compound, system, functional, remark, ω_harm [cm⁻¹]
H-passivated Si(100)-2×1 surface made up of H–Si–Si–H dimers, "band of the antisymmetric C-H stretch of CH2 bonded to C and Si (mixed with the antisymmetric C-H stretch of CH2 bonded to two C; one mode per cell) at the reacting site after the step Si-H* + Si(nPr)Cl3 → Si-Si(nPr)Cl2* + HCl, simulation cell of 1.2 nm²", rev-vdW-DF2, the product may have lower forms, 2964
α-cristobalite SiO₂(101) surface with 4.9 single silanol groups per nm², "band of the Si-O stretch of OH bonded to Si (mixed with the motion of the slab's own bonds; the lower in wavenumber of 2 such; one mode per cell) at the reacting site after the step O-H* + SiMe2(NMe2)2 → O-SiMe(NMe2)2* + CH4, simulation cell of 1.6 nm²", DFT-PBEsol, such values missed their lab check in r2SCAN+rVV10; the product may have lower forms, 890